DFT results

Calculations on randomly distributed substitutional Ge on Al sites in aluminium (Fm-3m) (N$_{defects}$/N$_{sites}$ = 25.0/100) with DFT (PBEsol) yield a shortest distance from Ge to the nearest Ge of 2.80 Å, a shortest distance from Ge to the nearest Al of 2.74 Å and a shortest distance from Al to the nearest Al of 2.76 Å.